Computed values

| compound | space group | case | theory | remark | result |
|---|---|---|---|---|---|
| BN | F4̄3m, no. 216 | substitutional Fe on the B site (Fe_B), q = -1, S = 4/2, without phonon–carrier scattering, n_def = 1×10²⁰ cm⁻³ | r²SCAN + T-matrix and Boltzmann transport | this method missed its lab check on dopants that give free carriers; the defect's scattering is probably a little low; leaves out scattering by the defect's spin or reorientation | decrease in the lattice contribution to the thermal conductivity at 300 K 59 %; defect-induced thermal resistivity at 300 K 1.8 m K/kW |
| HfSe₂ monolayer on a polar single-layer CuBiP₂Se₆ substrate | - | HfSe₂(√3×√3)/polar layer(1×1), interlayer twist 30°, polar layer strained to commensurability, its Cu side at the interface, its dipole toward the interface | optB86b-vdW | not checked against measurements | valence-band maximum (VBM) vs. vacuum above the slab -5.599 eV; CBM energy referenced to the top-surface vacuum level -5.143 eV |
| bare Rh(111) surface | - | surface Rh atom (bonded to 9 Rh, and to C of the adsorbate; 0.1 Å above the adsorbate-free surface's top heavy atom; one of 2 alike) beside reacted Cr(CO)6 (split into C4CrO4 (on Rh) and 2 × CO (on Rh)), adsorbed at a surface density of 1.01 × 10¹⁴ per cm² | r²SCAN ΔSCF on r²SCAN+rVV10 geometries | its lab check passed, but had no case like this; other products may be lower | Rh 3d5/2 binding energy (referenced to the Fermi level, calibrated to one measured line) 306.83 eV; binding energy offset of the rhodium 3d5/2 photoemission peak from the substrate's own peak -0.39 eV; Rh 3d5/2 XPS shift due to initial-state effects, measured from the substrate's own peak -0.52 eV; relaxation contribution to the Rh 3d5/2 chemical shift with respect to the substrate peak 0.13 eV |
| single Br atom inserted into amorphous TiSi | - | mean of the supercells, without zero-point correction | RPBE on rescaled r²SCAN geometries | not checked against measurements; a site's energy may be too low, if the glass itself settled; a most stable site has a host atom moved to another place, and a lower one may have been missed; a saddle's energy may be too low, if the glass itself settled; an unconverged hop may be higher; the chain of hops may not join up in DFT; for H in metallic glasses such barriers are mostly above the measured ones; a learned potential made the glass | Ea,diff 2.77 eV |